Compound  System  Functional  Remark  Result
amorphous Ga-Zn oxide (Ga:Zn = 5:1)  O atom (bonded to 3 Ga; 3.92 Å from the defect) at an O vacancy (charge +2; the missing O was bonded to 3 Ga; nearest metals Ga at 1.9 Å, Ga at 2.6 Å, Ga at 2.8 Å, Ga at 3.0 Å and Ga at 3.0 Å)  HSE06 on r2SCAN geometries  such values missed their lab check; a learned potential made the glass; includes a lasting rearrangement of the glass  quadrupole coupling C_Q of ¹⁷O 5.18 MHz
near-interface O vacancy in a-SiO₂/β-Ga₂O₃(2̄01)  6.1 Å into the β-Ga₂O₃ layer from interface 2, site with 4 gallium neighbours  r2SCAN  one site in one model; shallow levels aren't counted  stable charge with the Fermi level at the VBM of β-Ga2O3 2 e; stable charge with the Fermi level at the CBM of β-Ga2O3 0.00 e
m-HfO₂ (001) slab in vacuum (P21/c, 6 cation layers)  2×1, bare, 1 Zr for Hf per cell (53 Å²), dopants in the topmost cation layer  r2SCAN+rVV10  not checked against measurements; the k-mesh can miss a band edge  ionisation energy (face near the dopants) 7.33 eV; ionisation energy (far face) 7.40 eV; electron affinity (face near the dopants) 3.22 eV; electron affinity (far face) 3.29 eV; theoretical band gap (counting any surface states) 4.11 eV
amorphous oxide with a metal composition of In:Ga:Zn = 1:1:4  Ga atom (bonded to 4 O; 3.28 Å from the defect) at interstitial H (charge -1; as a hydroxyl; nearest metals Zn at 2.3 Å, Zn at 2.5 Å, Zn at 2.5 Å, Zn at 2.6 Å and Ga at 2.9 Å)  r2SCAN  not checked against measurements; a learned potential made the glass; it may ionize in a larger cell; metals trap two of the electrons, and in HSE06 such forms are almost never as stable as charge +1; includes a lasting rearrangement of the glass; without the cell's charged background, about 0.2 eV higher per unit of positive charge; with the core hole its sign may differ  initial-state Ga 1s binding-energy shift (relative to its element's mean in the defect-free film) -0.38 eV; initial-state Ga 1s binding-energy shift (relative to the same atom without the defect) -0.06 eV
isolated Sb adatom on Hf(0001) at an A step (square microfacet)  -  RPBE  the same calculation in r2SCAN+rVV10 missed its lab check on barriers; the program warned about an electronic state; the slab's magnetism may be an artefact  hopping barrier on the upper terrace 0.094 eV; Ehrlich-Schwoebel barrier by a hop (descent saddle less terrace saddle) 0.696 eV; Ehrlich-Schwoebel barrier by exchange (descent saddle less terrace saddle) 0.397 eV
clean (111) surface of iridium  gain peak (mostly the antisymmetric C-H stretch of CH3 bonded to N) in the infrared difference spectrum (after less before, reacting groups only, field normal to the surface, 20 cm-1 line width) of the step Hf(NMe2)4 → Hf(NMe2)3* + NMe2*, cell covering 1.0 square nanometres  r2SCAN+rVV10  such values missed their lab check in r2SCAN+rVV10; the product may have lower forms  harmonic wavenumber 3019 cm-1
non-crystalline SiO₂ of normal mass density from a bond-switching simulation  reaction Si-O + HCl → Si-Cl + H-O of one molecule with one Si-O bond, one bond chosen as representative, 1.62 Å long, coordination 4 O at the attacked Si and 2 Si at the leaving O, angle at that O 156°  r2SCAN+rVV10  the glass is a bond-switching model; the attacked bond doesn't fully break  zero-point correction to the transition-state energy (relative to the free gas and the empty glass) 0.12 eV; zero-point correction to the reaction energy (from the free gas and the empty glass) 0.13 eV
a free-standing (001) film of 6 cation layers cut from antipolar orthorhombic (Pbca) HfO2  indexed on a 10.0 × 5.2 × 5.0 Å cell, bare, doped with 2 Gd for Hf and 1 O vacancy per 52 Å² cell, dopants in the second cation layer  one-shot HSE06 on r2SCAN+rVV10 orbitals and geometries  the same calculation in r2SCAN+rVV10 missed its lab check; includes a move of the O vacancy to the surface; includes a rearrangement of a face with the dopants in the middle  segregation energy from the film's middle (negative if favorable) -0.402 eV per Gd
wurtzite AlN  Cr-for-Al substitution (Cr_Al), charge 0, spin 3/2, about Cs symmetry, nucleus: Al with 4 N at 1.88 to 1.90 Å, 3.03 Å from the atom with the most spin, mean of 2 alike  DD-PBE0 on HSE06 geometries  -  quadrupole coupling eQVzz/h of ²⁷Al 1.88 MHz; net spin on the atom (in its Voronoi cell) 0.004 electrons
amorphous oxide with a metal composition of In:Ga:Zn = 1:3:6  O atom (bonded to 2 In and 2 Zn; 2.85 Å from the defect) at an O vacancy (charge 0; the missing O was bonded to 3 In and 1 Zn; nearest metals In at 2.0 Å, Zn at 2.4 Å, In at 2.5 Å, In at 2.5 Å and In at 3.0 Å)  LAK on r2SCAN geometries  such values missed their lab check; a learned potential made the glass; it may ionize in a larger cell  quadrupole coupling C_Q of ¹⁷O 2.59 MHz
first intermediate in the cleavage of the Si–N bond of the SiCN cluster model SiF₃-NHCH₃ by HF₂⁻ in water  3 further explicit waters, etchant at 1 mol/L, associative path; at this point: adduct  ωB97M-V/SMD//B3LYP-D4  -  Si-N Wiberg bond order (bond to the leaving group) 0.75; intrinsic atomic orbital charge on the central Si 1.99 e; intrinsic atomic orbital charge on the leaving N -0.86 e
otherwise H-covered Ge(001) with a (2×1) reconstruction  reaction Si3H8(g) → SiH(SiH3)2* + H* (dissociative adsorption; SiH(SiH3)2 goes to the Ge atom and H to the Sn atom) at the two atoms of one dimer (bare Ge and bare Sn), cell cross-section 2.56 nm² parallel to the surface  transition-state theory on RPBE//r2SCAN+rVV10  r2SCAN+rVV10 missed its lab check on barriers; a lower path may exist  log10 of the rate of crossing the barrier in s⁻¹ (from the gas at 1 Torr, per free site, 300 °C) -9.4; log10 of the rate of crossing the barrier in s⁻¹ (from the gas at 1 Torr, per free site, 400 °C) -7.8; log10 of the rate of crossing the barrier in s⁻¹ (from the gas at 1 Torr, per free site, 500 °C) -6.7
α-Ge  H interstitial neighboring In at a substitutional site (Hᵢ–In_Ge), lowest-energy configuration for each charge state  HSE06  -  relaxation volume (charge 0) 20.7 Å³; slope of the formation energy with tensile biaxial strain in the (001) plane (charge 0, minimum over orientations) -126 meV/%; slope of the formation energy with tensile biaxial strain in the (001) plane (charge 0, maximum over orientations) -114 meV/%; slope of the formation energy with tensile strain under uniaxial stress along [110] (charge 0, minimum over orientations) -68 meV/%; slope of the formation energy with tensile strain under uniaxial stress along [110] (charge 0, maximum over orientations) -55 meV/%
Mn_Al at the CSL interface between Al₃Sc(111) and wurtzite AlN(0001̄) with N termination of the AlN  A = 1.16 nm² per solute, coincidence lattice of 4:13 surface meshes, azimuthal rotation 13.9°, AlN strained by 3.2% and 3.2%  PBEsol  not checked against measurements; an idealized interface, with no sites tried inside the AlN  segregation energy from a substitutional site in bulk Al3Sc (negative if bound) (most stable site) -0.54 eV
gaseous Ge(SH)  name: (sulfanyl)germanium  binary-encounter-Bethe (BEB) theory on Hartree-Fock orbitals with an ωB97M-V threshold  this method missed its lab check  peak total electron-impact ionization cross section 8.38 Å²
pristine GaP(110)  reaction AsH2C(CH3)3(g) → AsHC(CH3)3* + H* (dissociative adsorption; AsHC(CH3)3 goes to the Ga atom and H to the P atom) at two bonded surface atoms (bare Ga and bare P), calculated in a cell of 1.25 square nanometers  RPBE//r2SCAN+rVV10  r2SCAN+rVV10 missed its lab check on barriers  activation barrier (from the adsorbed state) 1.00 eV; transition-state energy (relative to the separated reactants) 0.88 eV; reverse barrier 1.06 eV